Computed values

formula; symmetry; system; functional; remark; maximum long-time d-shell magnetic moment in the paramagnetic phase [μ_B]; largest unscreened (instantaneous) d-shell local moment [μ_B]
Mn2FeGa intermetallic; Fm-3m; neutral vacancy on the Mn sublattice (VMn), 32-atom cell; PBEsol+DMFT; doubtful: the cell, or its vacuum, may be too small for this result; 2.716; 3.152
palladium(IV) fluoride; Fdd2; -; PBEsol+DMFT; -; 0.020; 1.037